First-principles data

| Formula | Space group | System | Method | Ionization energy [eV] | observed |
|---|---|---|---|---|---|
| Sn2GeSeTe2 | P3m1 | (11-20)-oriented surface, d_slab = 4.3 Å | HSE06@PBE | 4.87 | - |
| layered hexagonal aluminium nitride | - | (0001)-oriented surface, d_slab = 6.3 Å | HSE06@PBE | 6.31 | AlN (P63mc): ionisation energy = 9.5 eV (air-exposed epitaxial film, unchanged after sputter and anneal, synchrotron ARUPS) |
| Bi2Sb4Se6Te3 | C2/m | sheet, 1 layer | r2SCAN+D4 | 5.61 | - |
| Al2PAs | R3m | (11-20) surface, 9.9 Å film | PBE | 5.48 | - |